According to PBEsol+SOC, the (001) surface of PdAg2 in I4/mmm (17.8 Å film) has a density of states within about 0.2 eV of the Fermi level of 0.376 states/eV per atom.
According to BEEF-vdW, the (110) surface of Ca3Pd2Ag in P4/mmm (10.0 Å film) has a density of states within about 0.2 eV of the Fermi level of 0.323 states/eV per atom.